HSE06 hybrid DFT predicts that GaPd5Y (P4/mmm, tetragonal) has a computed band gap of 0.00 eV.
mBEEF gives NiNb (P4/mmm, tetragonal) a computed band gap of 0.00 eV.
TPSSh gives La2Ga2TeSe3 (Pm) a computed band gap of 0.89 eV.
HSE06 hybrid DFT gives AuPd (P-3m1, trigonal) a computed band gap of 0.00 eV.